Simulation summary

NbGe, (001) film, about 10 Å thick, with Mn for the outermost Nb; HSE12s (remark: doubtful: the result may owe much to the strain of another method's geometry); work function Φ 4.19 eV
Y₆C₂PS₃ in C2/m, (010) facet, 5.6 Å film; HSE12 (remark: doubtful); work function Φ 2.60 eV
Mn₂Ga₅ in P4/mbm, (100) facet, 8.7 Å film; r²SCAN; work function Φ 4.21 eV
HfGeS in P4/nmm, (100) surface, 7.2 Å film; GGA-PBEsol; work function Φ 4.60 eV
Mg₃RhGa₂ in Immm, (001) facet, 7.7 Å film; BEEF-vdW; work function Φ 3.77 eV
MgYPt₂, (110)-oriented film, about 7 Å thick; optB86b-vdW; work function Φ 3.97 eV
YFe4Ge2, (100) film, about 7 Å thick; HSE06 (remark: doubtful); work function Φ 4.68 eV
Ti₂Bi in I4/mmm, (100) facet, 8.1 Å film; r2SCAN+SOC (remark: doubtful: the cells may differ in a second way, such as a distortion that only some of them made, so their differences needn't come from the stated change); work function Φ 4.03 eV
Te in Pm3̄m, (001) facet, 13.0 Å film; r2SCAN+SOC (remark: doubtful); work function Φ 4.84 eV [measured: Te (phase not stated): work function = 4.95 eV (listed as electronic, not thermal, work function)]
TaAs₂ in I4/mmm, (101) facet, 9.5 Å film; LDA; work function Φ 5.05 eV
ZrCuGeAs in P4/nmm, (100) facet, 7.4 Å film; r²SCAN; work function Φ 4.61 eV
Ca2PdAu, (010) film, about 9 Å thick (on the ordered crystal's own axes), with Cu for the outermost Au; LDA; work function Φ 2.63 eV